Simulation summary

crystal	system	method	remark	result
low-density amorphous InGaZnO4 (4.75 g/cm³)	Ga atom (neighbours O at 1.81, 1.84, 1.90 and 1.91 Å; nearest metal Ga at 2.80 Å; 4.74 Å from the defect) at an O vacancy with one H 4.1 Å away (charge 0; as H on metal; the missing O was bonded to 1 In and 2 Ga; the metals nearest to the vacant site are In at 1.7 Å, Ga at 2.3 Å, Zn at 2.3 Å, Zn at 3.8 Å and Ga at 3.8 Å)	DFT (r2SCAN)	a learned potential made the glass; this form is never the stable one in HSE06	s-like net spin within the atom's PAW radius 0.005 electrons; p contribution to the atom's net spin in its projector augmented-wave (PAW) sphere 0.005 electrons; l = 2 spin population in the atom's PAW augmentation sphere 0.001 electrons
amorphous InZnO_x (In/Zn = 1/5)	In atom (neighbours O at 2.15, 2.16, 2.21, 2.22, 2.26 and 2.31 Å; nearest metal Zn at 2.98 Å; 5.68 Å from the defect) at an O vacancy holding one H (charge 0; as H on metal; the missing O was bonded to 1 In and 3 Zn; nearest metals Zn at 1.9 Å, Zn at 2.2 Å, Zn at 2.2 Å, In at 2.7 Å and Zn at 3.1 Å)	LAK on r2SCAN geometries	a learned potential made the glass; it may ionize in a larger cell; this form is never the stable one in HSE06	s-like net spin within the atom's PAW radius 0.002 electrons; p contribution to the atom's net spin in its projector augmented-wave (PAW) sphere 0.000 electrons; l = 2 spin population in the atom's PAW augmentation sphere 0.000 electrons
amorphous oxide with a metal composition of In:Ga:Zn = 1:3:6	Ga atom (neighbours O at 1.87, 1.89, 1.95 and 2.00 Å; nearest metal Ga at 2.68 Å; 3.56 Å from the defect) at an O vacancy holding one H (charge 0; as H on metal; the missing O was bonded to 1 Ga and 3 Zn; nearest metals Zn at 1.5 Å, Ga at 2.0 Å, Zn at 2.5 Å, Ga at 3.1 Å and Zn at 3.1 Å)	HSE06 on r2SCAN geometries	a learned potential made the glass; this form is never the stable one in HSE06	s-like net spin within the atom's PAW radius 0.020 electrons; p contribution to the atom's net spin in its projector augmented-wave (PAW) sphere 0.039 electrons; l = 2 spin population in the atom's PAW augmentation sphere 0.019 electrons
amorphous GaZnO_x (Ga/Zn = 5/1)	O atom (neighbours Ga at 1.81 Å (which has 3 O), Ga at 1.82 Å (4 O), Zn at 2.05 Å (5 O); 3.06 Å from the defect) at an O vacancy holding one H (charge 0; as H on metal; the missing O was bonded to 2 Ga and 1 Zn; nearest metals Ga at 1.6 Å, Ga at 1.9 Å, Zn at 2.3 Å, Ga at 3.0 Å and Ga at 3.3 Å)	LAK on r2SCAN geometries	a learned potential made the glass; this form is never the stable one in HSE06	s-like net spin within the atom's PAW radius 0.003 electrons; p contribution to the atom's net spin in its projector augmented-wave (PAW) sphere 0.059 electrons
amorphous In-Ga-Zn oxide (In:Ga:Zn = 5:1:6)	H atom (neighbours Zn at 1.65 Å (which has 3 O), In at 1.88 Å (5 O); nearest O at 2.44 and 2.66 Å) at an O vacancy with one H 2.7 Å away (charge 0; as H on metal; the missing O was bonded to 1 In and 3 Zn; the metals nearest to the vacant site are Zn at 1.9 Å, Zn at 2.0 Å, In at 2.2 Å, Zn at 2.2 Å and Zn at 3.1 Å)	HSE06 on r2SCAN geometries	a learned potential made the glass; it may ionize in a larger cell; this form is never the stable one in HSE06	s-like net spin within the atom's PAW radius 0.006 electrons
amorphous GaZnO_x (Ga/Zn = 1/5)	Zn atom (neighbours O at 1.94, 1.95 and 2.00 Å; nearest metal Zn at 2.51 Å; 2.19 Å from the defect) at an O vacancy holding one H (charge 0; as H on metal; the missing O was bonded to 5 Zn; nearest metals Zn at 2.0 Å, Zn at 2.2 Å, Zn at 2.2 Å, Zn at 2.4 Å and Zn at 2.5 Å)	DFT (r2SCAN)	a learned potential made the glass; it may ionize in a larger cell; this form is never the stable one in HSE06	s-like net spin within the atom's PAW radius 0.047 electrons; p contribution to the atom's net spin in its projector augmented-wave (PAW) sphere 0.039 electrons; l = 2 spin population in the atom's PAW augmentation sphere 0.017 electrons
amorphous oxide with a metal composition of In:Ga:Zn = 2:3:1	In atom (neighbours O at 2.06, 2.13, 2.13 and 2.18 Å; nearest metal Ga at 3.11 Å; 2.47 Å from the defect) at an O vacancy holding one H (charge 0; as H on metal; the missing O was bonded to 2 In and 2 Ga; nearest metals Ga at 2.0 Å, Ga at 2.0 Å, In at 2.5 Å, In at 2.5 Å and In at 3.5 Å)	LAK on r2SCAN geometries	a learned potential made the glass; this form is never the stable one in HSE06	s-like net spin within the atom's PAW radius 0.003 electrons; p contribution to the atom's net spin in its projector augmented-wave (PAW) sphere 0.009 electrons; l = 2 spin population in the atom's PAW augmentation sphere 0.007 electrons
amorphous oxide with a metal composition of In:Ga:Zn = 1:2:1	Ga atom (neighbours O at 1.80, 1.85 and 1.86 Å; nearest metal Zn at 2.81 Å; 1.59 Å from the defect) with the most spin in its sphere at an O vacancy with one H 2.0 Å away (charge 0; as H on metal; the missing O was bonded to 2 Ga and 1 Zn; the metals nearest to the vacant site are Ga at 1.6 Å, Zn at 2.1 Å, Ga at 2.3 Å, Ga at 3.1 Å and Zn at 3.1 Å)	HSE06 on r2SCAN geometries	a learned potential made the glass; this form is never the stable one in HSE06	s-like net spin within the atom's PAW radius 0.080 electrons; p contribution to the atom's net spin in its projector augmented-wave (PAW) sphere 0.112 electrons; l = 2 spin population in the atom's PAW augmentation sphere 0.013 electrons